[PBE] orthorhombic TiVO₄ (titanium vanadium oxide) (Cmmm, #65): N(E) within ~0.2 eV of E_F = 0.488 states/eV per atom, spin polarization near E_F = 99.63 %, largest atomic spin magnetic moment = 0.953 μ_B
[WC] tetragonal HfSnS₄ (hafnium tin sulfide) (I4₁/a, #88), (110) surface, 8.8 Å slab: valence band maximum below the vacuum level = 5.9 eV
[PBEsol] hexagonal Na₂LiSbO₄ (P6̄m2, #187), (112̄0) surface, 9.0 Å slab: mean nearest-neighbor separation = 1.993 Å, separation of the film's two opposite outermost atomic planes = 8.465 Å, smallest interatomic separation = 1.815 Å
[HSEsol] trigonal ordered Si₀.₅Ge₀.₂₅Sn₀.₂₅ (P3m1, #156): theoretical minimum direct energy gap = 0.206 eV
[WC] tetragonal intermetallic Au₃CuIn₂ (P4mm, #99), (110) surface, 5.0 Å slab (remark: doubtful: it includes the strain energy of another functional's geometry): surface formation energy = 0.8 J/m2
[PBEsol+D3(BJ)] monoclinic SnSSe (C2/m, #12), two-dimensional crystal, 2L: valence band maximum below the vacuum level = 6.2 eV
[LDA] orthorhombic InB₂P₃ (Imm2, #44), (100) surface, 6.8 Å slab: valence band maximum below the vacuum level = 5.4 eV
[PBE] 2H-GaCuO₂ (P6₃/mmc, #194), neutral point defect V_Cu, simulation box of 32 atoms: largest atomic spin magnetic moment = 0.134 μ_B